Calculated properties

Calculations on polar o-ZrO2 with 3.12% of the cations replaced by Ba and 1.56% of the O sites left vacant as compensation (epitaxial constraint: polar phase (001), biaxial strain -2%, orientation of lowest energy for this phase, 1 SQS, Zr31BaO63) with r2SCAN+rVV10 yield an effective coordination number around Ba of 6.8, an average first-shell bond length of Ba of 2.602 Å, an effective coordination number around Zr of 6.6, an average first-shell bond length of Zr of 2.142 Å, an effective coordination number around O of 3.3 and an average first-shell bond length of O of 2.141 Å.
Calculations on P42/nmc-phase HfO2 whose cation sites are 3.12% Ba and whose O sites are 1.56% vacant, the vacancies compensating the dopant (epitaxial constraint: polar phase (001), biaxial strain -1%, orientation of lowest energy for this phase, 1 SQS, Hf31BaO63) with r2SCAN+rVV10 (remark: the tetragonal cell is distorted, and is tetragonal only on average) yield an effective coordination number around Ba of 8.4, an average first-shell bond length of Ba of 2.619 Å, an effective coordination number around Hf of 6.7, an average first-shell bond length of Hf of 2.131 Å, an effective coordination number around O of 3.3 and an average first-shell bond length of O of 2.136 Å.
Calculations on P42/nmc-phase Hf0.5Zr0.5O2 whose cation sites are 3.12% Ba and whose O sites are 1.56% vacant, the vacancies compensating the dopant (epitaxial constraint: polar phase (001), biaxial strain -2%, orientation of lowest energy for this phase, 1 SQS, Zr16Hf15BaO63) with r2SCAN+rVV10 (remark: the tetragonal cell is distorted, and is tetragonal only on average) yield an effective coordination number around Ba of 8.4, an average first-shell bond length of Ba of 2.609 Å, an effective coordination number around Hf of 6.6, an average first-shell bond length of Hf of 2.119 Å, an effective coordination number around Zr of 6.8 and an average first-shell bond length of Zr of 2.148 Å.
With r2SCAN+rVV10, we obtain for perovskite (SrTiO3)_8 containing 4 substitutional Ba at Sr positions (one quasi-random cell, (110) film at +2% biaxial strain, space group Cc) (remark: not checked against measurements; for one orientation of the dopants) an effective number of nearest neighbors around Ba of 11.8, a Δr_max(Ba) from the ideal site of 0.11 Å, an average bond length dav of Ti of 1.948 Å, a length of the shortest bond to any titanium atom of 1.858 Å, an effective number of nearest neighbors around Ti of 5.2 and a Δr_max(Ti) from the ideal site of 0.21 Å.
With r2SCAN+rVV10, we obtain for polar o-ZrO2 with 6.25% of the cations replaced by Ba and 3.12% of the O sites left vacant as compensation ((001) film, εxx = εyy = 0%, single SQS cell (Zr30Ba2O62)) an effective coordination number around Ba of 6.8, an average first-shell bond length of Ba of 2.612 Å, an effective coordination number around Zr of 6.5, an average first-shell bond length of Zr of 2.140 Å, an effective coordination number around O of 3.2 and an average first-shell bond length of O of 2.140 Å.